Simulation summary

[r²SCAN] substitutional N at the O site in low-density amorphous InGaZnO₄ (ρ = 5.24 g/cm³), original O-site coordination: Ga, Zn and In at 1.82, 1.90 and 2.11 Å, respectively (remark: a learned potential made the glass; not checked against measurements, and a related check on crystals missed; a single hole may be bound too weakly; one site in one model): E_CBM - E(0/+1) = 1.42 eV, E(0/+1) - E_VBM = 0.09 eV
[HISS] N_O defect in a-In-Ga-Zn-O with a cation ratio of In:Ga:Zn = 3:2:1, O site originally coordinated by Zn (2.01 Å) and two In (2.04 and 2.10 Å) (remark: a learned potential made the glass; not checked against measurements, and a related check on crystals missed; a single hole may be bound too weakly; one site in one model): E_CBM - E(0/+1) = 1.14 eV, E_CBM - E(-1/0) = 1.30 eV, E(0/+1) - E_VBM = 1.93 eV, E(-1/0) - E_VBM = 1.77 eV
[HSE06] interstitial H in amorphous In-Ga-O with an In/Ga atomic ratio of 2/1, averaged across sites (remark: a learned potential made the glass; not checked against measurements; the RPA puts such levels lower in energy; some of its traps are shallow in r2SCAN, and may ionise in a larger cell): E_CBM - E(-1/+1) = -1.00 eV, (+1/-1) charge transition level below the conduction band minimum, after any downhill hop in each charge state = -1.01 eV
[r²SCAN] F_O defect in a-In-Ga-Zn-O with a cation ratio of In:Ga:Zn = 1:1:2, fourfold oxygen site, bonds of 1.93, 2.01 and 2.11 Å to Zn and 2.08 Å to In before defect formation (remark: a learned potential made the glass; not checked against measurements; one site in one model; in a larger cell the conduction band may take its electrons): E_CBM - E(-1/+1) = -0.51 eV
[HISS] interstitial O in amorphous In-Ga oxide (In:Ga = 1:2), at a site where it rests at charge 0 as a peroxide ion, with O bonded to Ga at 1.83 Å, In at 2.26 Å, and O bonded to In at 2.14 Å, In at 2.45 Å (remark: a learned potential made the glass; not checked against measurements, and a related check on crystals missed; one site in one model; includes a lasting rearrangement of the glass): E_CBM - E(-2/0) = 1.53 eV, E(-2/0) - E_VBM = 2.26 eV
[HISS] interstitial O in amorphous In-Ga-O with an In/Ga atomic ratio of 1/5, at a site where it rests at charge 0 as a peroxide ion, with O bonded to Ga at 1.88 Å, In at 2.13 Å, and O bonded to Ga at 1.86 Å (remark: a learned potential made the glass; not checked against measurements, and a related check on crystals missed; one site in one model; includes a lasting rearrangement of the glass): E_CBM - E(-2/0) = 1.67 eV, E(-2/0) - E_VBM = 2.46 eV
[r²SCAN] N_O defect in a-In-Ga-Zn-O with a cation ratio of In:Ga:Zn = 2:3:1, at an O site originally bonded to Ga at 1.86 Å, In at 2.05 Å, Ga at 2.23 Å (remark: a learned potential made the glass; not checked against measurements, and a related check on crystals missed; a single hole may be bound too weakly; one site in one model; may include the glass's own relaxation): E_CBM - E(0/+1) = 0.59 eV, E_CBM - E(-1/0) = 0.82 eV, E(0/+1) - E_VBM = 1.03 eV, E(-1/0) - E_VBM = 0.80 eV
[DD-PBE0] substitutional nitrogen impurity (N_O) in amorphous Ga₂O₃, site: O, original bonds: O–Ga 1.81 Å, O–Ga 1.87 Å, O–Ga 1.92 Å (remark: a learned potential made the glass; not checked against measurements, and a related check on crystals missed; a single hole may be bound too weakly; one site in one model): E_CBM - E(0/+1) = 2.27 eV, E_CBM - E(-1/0) = 2.26 eV, E(0/+1) - E_VBM = 2.61 eV, E(-1/0) - E_VBM = 2.62 eV
[HSE06] N_O defect in a-In-Ga-Zn-O with a cation ratio of In:Ga:Zn = 1:2:1, in place of an O atom that had two Ga neighbors at 1.84 and 1.87 Å and one Zn neighbor at 2.33 Å (remark: a learned potential made the glass; not checked against measurements, and a related check on crystals missed; a single hole may be bound too weakly; one site in one model): E_CBM - E(0/+1) = 1.14 eV, E_CBM - E(-1/0) = 0.66 eV, E(0/+1) - E_VBM = 1.63 eV, E(-1/0) - E_VBM = 2.11 eV
[r²SCAN] N on O's site in amorphous In-Ga-Zn oxide (In:Ga:Zn = 1:3:2), at an O site originally bonded to Ga at 1.84 Å, Zn at 1.98 Å, Ga at 2.01 Å, Zn at 2.16 Å (remark: a learned potential made the glass; not checked against measurements, and a related check on crystals missed; the RPA puts such levels lower in energy; one site in one model): E_CBM - E(-1/+1) = 0.84 eV
[r²SCAN] N_O defect in a-In-Zn-O (In/Zn = 1/5), on a fourfold-coordinated O site with Zn (1.96, 1.98, 2.00 Å) and In (2.23 Å) neighbors in the pristine host (remark: a learned potential made the glass; not checked against measurements, and a related check on crystals missed; the RPA puts such levels lower in energy; one site in one model; in a larger cell the conduction band may take its electrons): E_CBM - E(-1/+1) = 0.54 eV
[r²SCAN] N on O's site in amorphous In-Ga-Zn oxide (In:Ga:Zn = 5:1:3), at an O site originally bonded to Ga at 1.92 Å, Zn at 2.14 Å, In at 2.26 Å, In at 2.28 Å (remark: a learned potential made the glass; not checked against measurements, and a related check on crystals missed; a single hole may be bound too weakly; one site in one model): E_CBM - E(0/+1) = 0.39 eV, E_CBM - E(-1/0) = 0.81 eV, E(0/+1) - E_VBM = 0.69 eV, E(-1/0) - E_VBM = 0.27 eV
[HSE06] interstitial O in amorphous In-Zn-O with an In/Zn atomic ratio of 1/2, site where the 0 charge state forms a peroxide anion, one O coordinated to three Zn at 2.04, 2.05 and 2.11 Å, the other to two Zn at 2.01 and 2.02 Å (remark: a learned potential made the glass; not checked against measurements, and a related check on crystals missed; the RPA puts such levels lower in energy; one site in one model): E_CBM - E(-2/0) = 0.23 eV
[r²SCAN] an O vacancy in amorphous Ga-Zn oxide (Ga:Zn = 2:1), mean over samples (remark: a learned potential made the glass; not checked against measurements; the RPA puts such levels lower in energy): E_CBM − ε(+2/0), each charge state in its own ground-state site = 0.05 eV
[HSE06 (relaxed in HSE06)] N_O defect in a-In-Ga-Zn-O with a cation ratio of In:Ga:Zn = 2:2:1, in place of an O atom that had two Ga neighbors at 1.83 and 1.87 Å and one In neighbor at 2.19 Å (remark: a learned potential made the glass; not checked against measurements, and a related check on crystals missed; the RPA puts such levels lower in energy; one site in one model): E_CBM - E(-1/+1) = 0.85 eV
[r²SCAN] N_O defect in a-In-Ga-Zn-O with a cation ratio of In:Ga:Zn = 3:1:1, site: O, original bonds: O–In 2.09 Å, O–In 2.12 Å, O–In 2.15 Å (remark: a learned potential made the glass; not checked against measurements, and a related check on crystals missed; a single hole may be bound too weakly; one site in one model): E_CBM - E(0/+1) = 0.70 eV, E_CBM - E(-1/0) = -0.16 eV, E(0/+1) - E_VBM = 0.54 eV, E(-1/0) - E_VBM = 1.40 eV
[HSE06] N_O defect in a-In-Ga-Zn-O with a cation ratio of In:Ga:Zn = 5:1:6, on the site of a host O formerly bound to Zn (1.91 Å), Zn (1.93 Å), Zn (1.94 Å) and Zn (1.98 Å) (remark: a learned potential made the glass; not checked against measurements, and a related check on crystals missed; a single hole may be bound too weakly; one site in one model): E_CBM - E(0/+1) = 1.14 eV, E_CBM - E(-1/0) = 0.82 eV, E(0/+1) - E_VBM = 1.02 eV, E(-1/0) - E_VBM = 1.34 eV